Calculated properties

supported Rh2 cluster on SiO2(101) in the α-cristobalite phase, terminated with 4.9 Si-H groups/nm², lowest-energy structure found, surface reactions included / DFT-PBEsol (remark: the same calculation in r2SCAN+rVV10 missed its lab check; it reacts with the surface, and a lower structure may well be missing) / energy released per atom when isolated adatoms aggregate into the cluster (positive if exothermic): 1.08 eV / formation energy per atom with respect to bulk metal: 2.28 eV / binding energy per atom relative to free atoms (positive = bound): 4.40 eV
gas-phase reaction GeCl3(Me-amd) → GeCl3 + Me-amd, Me-amd: N,N'-dimethylacetamidinato / CCSD(T)//PBE0-D3(BJ) (remark: not checked against measurements; the program warned about an electronic state) / BDE at 298 K: 349.7 kJ/mol
adsorbate-free Ru(0001), surface Ru atom (bonded to 9 Ru, and to O and C of the adsorbate; level with the adsorbate-free surface's top heavy atom; one of 3 alike) beside intact adsorbed tricarbonyl(1,3-cyclohexadiene)ruthenium, coverage = 0.99/nm2 / PBEsol ΔSCF on r²SCAN+rVV10 geometries (remark: its lab check passed, but had no case like this; at best metastable, as a reacted form is lower) / Ru 3d5/2 XPS peak position on a Fermi-referenced binding-energy scale calibrated with one measured line: 279.95 eV / E_B(Ru 3d5/2) − E_B(substrate Ru 3d5/2): -0.05 eV
amorphous-phase GeS2, reaction Ge-S + H2O → Ge-OH + H-S of one molecule with one Ge-S bond, one representative site, d(Ge–S) = 2.26 Å, ∠Ge–S–Ge = 82°, attacked Ge bound to 4 S, leaving S to 2 Ge / PBE0-D3(BJ) on r²SCAN+rVV10 geometries (remark: a learned potential made the glass) / calculated gamma-point energy gap of the simulation cell before exposure to the molecule: 3.29 eV / calculated E_g(Γ) of the cell in the reactant complex: 3.29 eV / calculated zone-center band gap of the transition-state supercell: 3.32 eV / calculated Γ-point band gap of the product supercell: 3.29 eV
aqueous conversion of [Cu(C2H8N2)(OH)] (distorted T-shaped, singlet, ligand bound by 2 amine N) to [Cu(C2H8N2)(OH)] (linear, singlet, ligand bound by 1 amine N), ligand, in any protonation state: ethylenediamine / r²SCAN-D4/SMD//B3LYP-D4 with no outer waters (remark: not checked against measurements) / ΔG°(25 °C): 0.6 kJ/mol
initially bare amorphous InGaZnO4, after adsorbing 7.7 HF per nm², 1.16 nm² cell / r²SCAN+rVV10 (remark: a rebuilt layer, which a real surface needn't reach; from a provisional projection; one patch of a glass that a learned potential made) / mean F-Zn ICOHP (added F bonded to 1 Ga and 1 Zn): -1.14 eV / mean F-Zn bond order ICOBI (added F bonded to 1 Ga and 1 Zn): 0.12 / mean F-Ga ICOHP (added F bonded to 1 Ga and 1 Zn): -5.54 eV / mean F-Ga bond order ICOBI (added F bonded to 1 Ga and 1 Zn): 0.47
theta-aluminum oxide, O vacancy defect (v_{O}), charge -1, spin 1/2, on the O site with 3 Al at a mean 1.79 Å, about Cs symmetry, nucleus: O with 3 Al at 1.75 to 1.87 Å, 5.73 Å from the atom with the most spin / r²SCAN on HSE06 geometries (remark: in a test radical the isotropic part was over 25% off the all-electron value) / ¹⁷O Fermi contact term: -16.3 MHz / anisotropic part b of the ¹⁷O hyperfine interaction (A∥ = a_iso + 2b): -2.20 MHz
N_O in a-In2O3, O site, originally CN = 4 with r(O–In) = 2.17, 2.18, 2.29, 2.37 Å / HISS (remark: a learned potential made the glass; not checked against measurements, and a related check on crystals missed; a single hole may be bound too weakly; one site in one model) / (0/+) defect level below the bottom of the conduction band: 0.43 eV / (−/0) defect level below the bottom of the conduction band: 0.00 eV / (0/+) defect level above the top of the valence band: 2.45 eV / (−/0) defect level above the top of the valence band: 2.88 eV
clean ZnO(10-10) surface (wurtzite, B4), reaction HfCl4 → HfCl3* + Cl* (dissociative adsorption), surface cell area 1.34 nm² / transition-state theory on ωB97M-V//r²SCAN+rVV10 (remark: r2SCAN+rVV10 missed its lab check on barriers) / log10 of the surface reaction rate constant in s⁻¹, starting from the adsorbed state, at 100 °C: 7.6 / log10 of the surface reaction rate constant in s⁻¹, starting from the adsorbed state, at 200 °C: 8.8 / log10 of the surface reaction rate constant in s⁻¹, starting from the adsorbed state, at 300 °C: 9.5 / log10 of the surface reaction rate constant in s⁻¹, starting from the adsorbed state, at 400 °C: 10.0
I substituting for one Ta atom at a depth of 2.2 Å in Ta(110) / rev-vdW-DF2 (remark: this method missed its lab check on pure metals) / energy to replace one tantalum atom with iodine, referred to gaseous HI less half a molecule of H2 and to solid tantalum: 2.29 eV / energy change on moving the impurity to this site from an equivalent site 4.6 Å below the surface: 0.63 eV
beryllium interstitial in amorphous Si3N4, cell average, taking the minimum-energy configuration from each cell / DFT (r2SCAN) (remark: not checked against measurements; a learned potential made the glass; the guest binds to a flaw of the glass in some cells) / (0/2+) defect level above the top of the valence band: 1.54 eV
acetylacetonate release RhO(acac)* → RhO* + acac* on rhodium (211), acac: acetylacetonate / r²SCAN+rVV10//rev-vdW-DF2 (remark: this method puts whole depositions too far uphill; the slab's lower magnetic state isn't used) / surface reaction energy ΔE, each adsorbate in its own cell: -0.17 eV
splitting of SiH3SiH2SiH2* into SiH3SiH2* and SiH2* on the CoSi2(111) surface with silicon as the outermost layer / harmonic transition-state theory on RPBE//rev-vdW-DF2 (remark: a bond is so stretched that an adsorbate may be little more than its pieces) / log₁₀(k_−1/s⁻¹), reverse step, per site with θ = 1 for each reacting adsorbate, T = 300 °C: 3.3
Si-substituted wurtzite AlN (cation-site fraction 18.8%) with compensating cation vacancies (cation-site fraction 6.25%), fully relaxed Al36Si9N48 supercell, one special quasi-random structure / DFT-PBEsol / open-circuit longitudinal sound velocity along the c axis: 10.40 km/s
amorphous HfO2 with 6.7×10¹⁴ OH/cm², PCl3 adsorbed, 1.19 nm² surface unit cell / transition-state theory on HSE06-D3(BJ)//r²SCAN+rVV10 (remark: not checked against measurements; one patch of a glass that a learned potential made) / Arrhenius activation energy of molecular desorption at 250 °C: 0.85 eV / log10 of the rate coefficient for molecular desorption in s⁻¹ at 150 °C: 6.1 / log10 of the rate coefficient for molecular desorption in s⁻¹ at 250 °C: 8.1 / log10 of the rate coefficient for molecular desorption in s⁻¹ at 350 °C: 9.4 / log10 of the rate coefficient for molecular desorption in s⁻¹ at 450 °C: 10.3
wurtzite Ga0.75Sc0.25N with In on 8.33% of the cation sites, stress-free, one quasi-random Ga32Sc12In4N48 cell, uniform polarization reversal through the layered hexagonal structure / DFT (r2SCAN) (remark: the same calculation in r2SCAN+rVV10 missed its lab check; real films switch at far lower fields) / homogeneous-switching coercive field from the path's steepest slope, forward: 25.3 MV/cm / intrinsic switching field from the maximum slope of the energy path, backward: 25.3 MV/cm
an O vacancy in amorphous In-Zn oxide (In:Zn = 1:1), mean over 3 sites with 1 In + 2 Zn around the O site, Fermi level at the conduction band minimum, against ½O2 / hybrid DFT (HSE06) (remark: a learned potential made the glass; not checked against measurements) / formation energy at charge +2: 3.04 eV
reaction [Au(H2O)2]⁺ + C2H2N3⁻ ⇌ [Au(C2H3N3)(OH)] + H2O in water, ligand, in any protonation state: 1,2,4-triazole / DLPNO-CCSD(T)/CBS//B3LYP-D4 plus ωB97M-V/SMD solvation with no outer waters (remark: the same calculation in ωB97M-V/SMD missed its lab check; the method's mean absolute error on like measurements is 9.5 log units) / lg K for complex formation at 25 °C: 22.3
an adlayer of NH3 on Si-terminated NbSi2(10-12), 1.53 nm² cell / RPBE//rev-vdW-DF2 (remark: not checked against measurements; the surface itself rearranges) / integral adsorption energy per adsorbate at 2.6 nm⁻² (negative if bound): -0.26 eV / integral adsorption energy per adsorbate at 3.9 nm⁻² (negative if bound): -0.12 eV
clean tungsten (110) surface, reaction Mo(CO)6 → Mo(CO)5* + CO* at a full inhibitor layer of N,N-dimethylaniline (bound by PhNMe2 → C8H10N* + ½ H2; 2.0 per nm²), 1.48 nm² surface unit cell, gas-phase pressure of 10 Pa / transition-state theory on optB88-vdW//r²SCAN+rVV10 (remark: not checked against measurements; with estimated vibrations) / Arrhenius activation energy for reaction from the adsorbed state (250 °C): 0.57 eV / log10 of the rate constant from the adsorbed state in s⁻¹ at 250 °C: 7.6 / log10 of the reverse rate constant in s⁻¹ at 250 °C: -5.7 / base-10 logarithm of the reactive sticking coefficient, 250 °C: -5.8
trinickel silicide in Pm-3m, N at an interstitial site (N_{i}), in equilibrium with N2 at 1 bar, compound phases excluded / r²SCAN+rVV10 on rescaled r²SCAN geometries (remark: not checked against measurements) / log10 of the equilibrium concentration of dissolved N in atoms per host atom at 100 °C: -31.2 / log10 of the equilibrium concentration of dissolved N in atoms per host atom at 400 °C: -19.7 / log10 of the equilibrium concentration of dissolved N in atoms per host atom at 800 °C: -14.3
the aqueous cleavage of the Si-C bond of Si(OH)3-CH2SiH3 (a cluster model of SiC or SiCO) by acid hydrolysis with H3O⁺, 6 further explicit waters, etchant at 1 mol/L, direct path with no adduct / PBE0-D3(BJ)/SMD//B3LYP-D4 (remark: this method missed its lab check; probably too high, as the hydronium must stay beside the bond) / Gibbs energy change ΔG for forming the prereaction complex from the separated reactants at 25 °C: 14.7 kJ/mol / G_rel of the first TS (H transfer) at 25 °C, referenced to the free reactants: 148.1 kJ/mol / intermediate Gibbs free energy w.r.t. reactants at infinite separation (unbroken bond, 25 °C): 139.3 kJ/mol / Gibbs energy of the second transition state relative to the separated reactants (Si-O forms and Si-C breaks, 25 °C): 147.0 kJ/mol / Gibbs free energy of the product complex relative to the separated reactants at 25 °C: -45.3 kJ/mol
intermediate of the gas-phase ligand exchange MoCp(CO)2(NO) + AlCl3 → MoCl(CO)2(NO) + AlCpCl2, on the singlet surface, new bonds made with the old ones still present / PBE0-D3(BJ)//ωB97X-D3(BJ) (remark: not checked against measurements) / H(298 K) − ΣH(free reactants, 298 K): -30.4 kJ/mol
β-silicon nitride, Ta at an interstitial site (Ta_{i}), charge +3, spin 1, about S6 symmetry, nucleus: N with 3 Si at 1.78 to 1.80 Å and 1 Ta at 2.34 Å, 2.34 Å from the atom with the most spin, mean of 6 alike / PBEsol on HSE06 geometries / ¹⁴N Fermi contact hyperfine constant: -0.73 MHz / dipolar hyperfine coupling T of ¹⁴N (A∥ = A_iso + 2T): -0.31 MHz / ¹⁴N NQCC: -0.83 MHz / Voronoi atomic spin population ρ: 0.032 electrons
InP (F-43m) at a substitutional Se doping level of 3.1×10²⁰ cm⁻³ (P-site dopant fraction x = 1.56%), periodically repeated neutral impurity, at the pure host's r2SCAN+rVV10 lattice constants, SOC not included / TASK on r²SCAN geometries (remark: not checked against measurements) / electron–dopant scattering potential (rms matrix element × cell volume) for states 0.93 Å⁻¹ apart and 0.88 eV from the band edge: 98 eV Å³
SiH2Cl2 on the rutile TiO2 (110) surface, bare, coverage 0.87 per nm², reacted: split into SiHCl2 (on O and Ti) and H (on O), 1 Si-H bond opened / HSE06-D3//r²SCAN+rVV10 (remark: not checked against measurements; electrons probably enter the slab's conduction band, so it's sensitive to the cell and method; depends on the slab's thickness; other products may be lower) / ΔE_ads, reactive, from the gas phase (exothermic < 0): -1.56 eV
antipolar HfO2 (orthorhombic, Pbca, No. 61) with an overall Si cation-site occupancy of 6.25% and dopants filling consecutive cation planes in sequence parallel to the polar phase's ac plane, no external stress, supercell composition Hf30Si2O64 / r²SCAN+rVV10 / mean Bader net atomic charge on silicon: 3.28 e / mean Bader net atomic charge on hafnium: 2.73 e / mean Bader net atomic charge on oxygen: -1.38 e
otherwise clean silicon(001)-2×1, strained by +3.0% in-plane, reaction SiH2* → SiH* + H* (decomposition of an adsorbed fragment; the group's H moves to a surface Si atom that is two bonds from its site) bridging the two atoms of one dimer (Si and Si), surface cell area 2.51 nm² / HSE06-D3(BJ)//r²SCAN+rVV10 (remark: r2SCAN+rVV10 missed its lab check on barriers; a bare dimer is flat rather than buckled in some state; on this stretched face a flat dimer may be lower; the path was followed in a higher electronic state) / E_a: 1.25 eV / activation energy for the back reaction: 1.10 eV
non-crystalline In–Ga–Zn oxide with [In]:[Ga]:[Zn] = 2:1:2, O atom (bonded to 1 Ga and 2 Zn; 3.18 Å from the defect) at an O vacancy (charge 0; the missing O was bonded to 2 In and 2 Zn; nearest metals Zn at 1.8 Å, In at 1.9 Å, Zn at 2.2 Å, In at 2.5 Å and In at 2.9 Å) / DFT (r2SCAN) (remark: such values missed their lab check; a learned potential made the glass; it may ionize in a larger cell) / ¹⁷O NMR quadrupolar coupling parameter C_Q: 4.33 MHz / asymmetry η_Q of the quadrupole coupling tensor: 0.23
isolated Ga atom on a suspended pristine 1T-ZrS2 monolayer / rev-vdW-DF2 on r²SCAN+rVV10 geometries (remark: the same calculation in r2SCAN+rVV10 missed its lab check) / E_sheet + E_free atom − E_sheet+atom at the most stable site: 2.52 eV
gas-phase dissociative ionization e⁻ + GeMe(NH2)3 → GeMe(NH2)2⁺ + NH2 + 2 e⁻ / r²SCAN-D4//ωB97X-D3(BJ) (remark: not checked against measurements) / thermodynamic energy threshold E_thr at 0 K: 9.46 eV
clean molybdenum (110) surface, reaction Mo(C6H6)2 → C12H11Mo* + H* (by C-H scission), 1.12 nm² surface unit cell / RPBE//r²SCAN+rVV10 (remark: r2SCAN+rVV10 missed its lab check on barriers; crowded by its periodic images; the adsorbed molecule has a nearly broken bond) / transition-state energy relative to the adsorbed state: 0.73 eV